Computed values

## Ba2Cu(AsO4)2 in No. 12
r2SCAN+U results
bulk elastic modulus: 59 GPa

## CaRh2P in Cmcm
r2SCAN results
bulk elastic modulus: 139 GPa

## Ho14Si4As13 in No. 164
r2SCAN results
bulk elastic modulus: 84 GPa

## Cs2InAlF6 in No. 225
r2SCAN results
bulk elastic modulus: 42 GPa

## Li2MgMnSc2O6 in No. 70
r2SCAN+U results
bulk elastic modulus: 140 GPa

## SrTh3Al8 in No. 59
r2SCAN results
bulk elastic modulus: 70 GPa

## Rh3Se8 in R-3
r2SCAN results
bulk elastic modulus: 87 GPa

## La7O8Te2 in No. 139
r2SCAN+D4 results
bulk elastic modulus: 45 GPa

## Hf10Ge4Si8SbTe in Pmm2
r2SCAN results
bulk elastic modulus: 130 GPa

## Ta2Ir8Si in No. 123
r2SCAN results
bulk elastic modulus: 321 GPa

## CdCoS2 in No. 166
r2SCAN+rVV10 results
bulk elastic modulus: 94 GPa

## CsZr2As2N in No. 139
r2SCAN results
bulk elastic modulus: 69 GPa

## Th3SnO7 in No. 129
r2SCAN results
bulk elastic modulus: 90 GPa

## CuGa3P2Se2 in No. 115
r2SCAN results
bulk elastic modulus: 78 GPa

## CuTcO4 in No. 152
r2SCAN+U+rVV10 results
bulk elastic modulus: 15 GPa

## gamma-Pd2Zn11
r2SCAN results
bulk elastic modulus: 116 GPa